Computed values

Within DFT (r2SCAN), La3 O6 Sc1 [Cm, No. 8] (fixed La3YO6 cell) is found to have a calculated energy band gap of 4.0 eV.